[mBEEF] AlSrSiH, (11-20)-oriented slab, thickness ≈ 8 Å, Br substituted for the outermost H: valence band maximum below the vacuum level = 4.73 eV
[r2SCAN meta-GGA] YRh4Si2 [P42/mnm], neutral Si vacancy, 28-atom cell, from the pure elements: ΔE_f = 3.63 eV
[HSEsol+SOC] monoclinic ZnIrLaCa [C2]: DOS within ~0.4 eV of E_F = 0.532 states/eV per atom
[DFT-LDA] Pt2Nb, (110)-oriented slab, thickness ≈ 10 Å, Ti substituted for the outermost Nb: workfunction = 4.74 eV
[r2SCAN meta-GGA] Mg3Pb4Se7 [C2/m], neutral H interstitial, 42-atom cell, from the pure elements: ΔE_f = 1.78 eV
[WC] orthorhombic RuMgSi4 [Fmmm]: DOS within ~0.4 eV of E_F = 0.170 states/eV per atom
[HSE06 hybrid DFT] tetragonal Al5Ni4Ru(110) surface [P4/mmm], film 8.2 angstroms in thickness: calculated energy gap = 0.00 eV
[TM] trigonal In6Ag3Ni [P3m1]: DOS within ~0.4 eV of E_F = 0.363 states/eV per atom
[HSE06 hybrid DFT] alpha-silver aluminate, P substituting for Al, substitution level 1/7 (remark: doubtful: it includes the strain energy of another functional's geometry): substitution energy = 5.13 eV
[r2SCAN meta-GGA] Ca2ScRh7P3 [I-4m2], neutral P vacancy (4-fold site), 26-atom cell: DOS within ~0.4 eV of E_F = 0.629 states/eV per atom
[DFT (PBEsol)] MoRh3Zn2 [P4/mmm]: DOS within ~0.2 eV of E_F = 0.611 states/eV per atom
[HSE06+D3(BJ)] monoclinic In4S3Se2Te [Cm], As substituting for Se (site 1 of 2), substitution level 1/6 (remark: doubtful: it includes the strain energy of another functional's geometry): substitution energy = 1.94 eV